DFT results

compound, space group, case, functional, remark, result
Al2BAs3, Imm2, under biaxial strain of +0.5% in the (100) plane, HSE03, -, theoretical minimum direct energy gap 1.578 eV; strain-induced change in total energy 0.657 meV/atom; mean in-plane stress (negative in compression) 1.087 GPa
Ag2ZnPbS4, I-4, -1.5% biaxial strain in the (001) plane, LDA, "doubtful: differences from other cells or methods may come from unequal k-meshes, smearings or other settings", min. optical phonon freq. at Γ (imag. as negative) 34.54 cm^-1
YRhAuCd, Pmmm, -, PBEsol, -, Poisson's ratio (Voigt–Reuss–Hill average) 0.406; isotropic aggregate V_P 3.684 km/s; transverse sound velocity v_t of the polycrystalline aggregate 1.465 km/s; Debye temperature Θ_D from the average sound velocity 186.0 K
Ca4PdZn, P4/mmm, -, PBEsol, -, bulk resistivity at room temperature 16.8 μΩ·cm
GePSe, P-1, -, rVV10, -, V/N 24.5 A^3/atom
Nb9FeRu2, C2/m, -, HSE06, -, V/N 16.3 A^3/atom
Sr2La4Pd3Pt3, I4/mmm, -, PBEsol, -, density of electronic states g(E) within roughly 0.4 eV on either side of the Fermi level 0.558 states/eV per atom; isotropic shear modulus μ (Hill approximation) 22.67 GPa; E_VRH 61.37 GPa; stiffness matrix element C11 101.5 GPa; stiffness matrix element C12 59.16 GPa; stiffness matrix element C13 49.03 GPa
Cs2KZrOH5, I4mm, uniaxial [100] strain of -1%, PBEsol, -, V/N 19.9 A^3/atom
AlSc3Ru2, P4/mmm, -, PBEsol, -, "basal-plane resistivity scaling figure of merit (ρ_0λ) 10.01 10⁻¹⁶ Ω m²; bulk resistivity × MFP, c direction 14.96 10⁻¹⁶ Ω m²; Poisson's ratio (Voigt–Reuss–Hill average) 0.285; isotropic aggregate V_P 5.809 km/s; transverse sound velocity v_t of the polycrystalline aggregate 3.188 km/s; Debye temperature Θ_D from the average sound velocity 411.7 K"
CuBaF3, Pm-3m, -, r2SCAN, doubtful: the gap is so narrow that the bands may be crossed or inverted, theoretical electronic band gap 0.11 eV
ordered LaZn0.5Hg2.5Si, Amm2, -, PBEsol, -, formation energy from the elements -0.39 eV per atom
Rb2AuCuSe2, C2/m, uniaxial [100] strain of -1%, r2SCAN, without LO-TO splitting, highest Γ-point phonon frequency 311 cm^-1
YTaAs, I4/mmm, "+2.25% (001) biaxial strain, out-of-plane dimension fixed", r2SCAN+SOC, -, theoretical electronic band gap 0.00 eV
CoGaSn, F-43m, -, N12, -, density of electronic states g(E) within roughly 0.2 eV on either side of the Fermi level 0.639 states/eV per atom; average band velocity magnitude at E_F 6.327 10⁵ m/s
PtRh2Cu, Cmmm, -, HSE06, -, formation energy from the elements 0.01 eV per atom
PbCdSn2Sb4, I-4, under biaxial strain of +0.8% in the (001) plane, PET-OMat-S (machine-learned potential), without LO-TO splitting, highest Γ-point phonon frequency 156 cm^-1
HfTiTe6, Pm, -, r2SCAN+rVV10, -, formation energy from the elements -0.66 eV per atom
Zr3TiF8, R3m, -, rVV10, -, stiffness matrix element C33 45.45 GPa; stiffness matrix element C44 14.09 GPa; largest normal-mode wavenumber at the simulation cell's Brillouin-zone center 463.7 cm^-1; ΔE_mix vs. R3m TiF2 and R3m ZrF2 11.72 meV/atom; Poisson's ratio (Voigt–Reuss–Hill average) 0.228
ZrSn2SiO8, Cmm2, -, PBEsol, -, bulk modulus 216 GPa
Ta3SnPb2Se6, P-62m, -, PBEsol, -, V/N 23.5 A^3/atom
ReNi5, Cmmm, -, PBEsol, -, V/N 11.0 A^3/atom
CsRbThSnS4, P2/m, -, MACE-MPA-0 (machine-learned potential), without LO-TO splitting, highest Γ-point phonon frequency 275 cm^-1
TaWIr6, P-6m2, -, LDA, -, formation energy from the elements -0.54 eV per atom
Li4SrAs2, R-3m, -, r2SCAN, -, V/N 19.1 A^3/atom